{"formula": "initially bare α-quartz SiO2(0001), closed by siloxane bridges, after replacing 0.7 O per nm² by 2 F each", "case": "1.44 nm² cell", "xc": "r2SCAN+rVV10", "remark": "from a provisional projection", "average ICOHP of the F-Si bonds for added F coordinated to 1 Si [eV]": -9.16, "mean F-Si bond order (ICOBI) for added F bonded to 1 Si": 0.68}